Computed values

According to DFT (r2SCAN), Cl on O's site next to Zn on Cu's site in Cu2O (space group Pn-3m) (charge 0, atom: Cu with 1 O at 1.93 Å, 1 Zn at 2.36 Å, 2 Cu at 2.47 to 2.58 Å and 1 Cl at 2.51 Å, 1.7 Å from the defect) has a QTAIM atomic charge of Cu in the ground state of 0.34 e and a Δq_Bader(Cu) relative to the pristine bulk of -0.21 e.